| compound | space group | case | functional | remark | result |
|---|---|---|---|---|---|
| diamond cubic silicon | - | Al_{Si}-Ni_{i} complex, charge 0, spin 1/2, about Cs symmetry, nucleus: Si with 4 Si at 2.34 to 2.36 Å, 4.51 Å from the atom with the most spin, mean of 2 alike | r2SCAN on HSE06 geometries | - | spin density integrated over the atom's Voronoi cell 0.021 electrons |
| baddeleyite-type hafnia | - | Mg_{Hf}-V_{O} complex, charge +1, spin 1/2, on the O site with 3 Hf at a mean 2.08 Å, about C1 symmetry, nucleus: Hf with 7 O at 2.04 to 2.28 Å, 2.28 Å from the atom with the most spin | HSE06 | this charge is never the stable one | spin density integrated over the atom's Voronoi cell -0.010 electrons; d-orbital spin population in the atom's PAW sphere -0.010 electrons |
| beta-silicon nitride | - | Sn_{Si}, charge -1, spin 1/2, about Cs symmetry, nucleus: Si with 4 N at 1.67 to 1.76 Å, 3.02 Å from the atom with the most spin, mean of 2 alike | HSE06 | this charge is never the stable one | spin density integrated over the atom's Voronoi cell 0.006 electrons; N_p↑ − N_p↓ in the atom's PAW sphere 0.002 electrons; d-orbital spin population in the atom's PAW sphere 0.002 electrons |
| 4H-SiC | P63mc | Ti on Si's site next to a vacancy of Si, 4H polytype, charge -2, spin 1, on the hexagonal site of Si and the quasi-cubic site of Si, about Cs symmetry, nucleus: Si with 4 C at 1.84 to 1.90 Å, 3.7 Å from the atom with the most spin, mean of 2 alike | DD-PBE0 on HSE06 geometries | - | spin density integrated over the atom's Voronoi cell 0.009 electrons |
| alpha-quartz silicon dioxide | - | O_{i}-O_{i} complex, charge -1, spin 1/2, about C1 symmetry, nucleus: Si with 4 O at 1.59 to 1.63 Å, 3.21 Å from the atom with the most spin | r2SCAN on HSE06 geometries | - | spin density integrated over the atom's Voronoi cell 0.000 electrons |
| zinc-blende Si0.5Ge0.5 | - | V_{Si}-H_{i} complex, an ordered alloy, charge -1, spin 1, about C3v symmetry, nucleus: Si with 4 Ge at 2.40 to 2.41 Å, 6.19 Å from the atom with the most spin, mean of 6 alike | DD-PBE0 on HSE06 geometries | - | spin density integrated over the atom's Voronoi cell 0.018 electrons |
| HfSiO4 | I41/amd | N on O's site, charge 0, spin 1/2, about Cs symmetry, nucleus: Hf with 7 O at 2.10 to 2.29 Å and 1 N at 2.16 Å, 2.16 Å from the atom with the most spin | HSE06 | - | spin density integrated over the atom's Voronoi cell -0.002 electrons; s contribution to the site's PAW-sphere spin magnetisation -0.001 electrons; N_p↑ − N_p↓ in the atom's PAW sphere -0.001 electrons; d-orbital spin population in the atom's PAW sphere -0.004 electrons |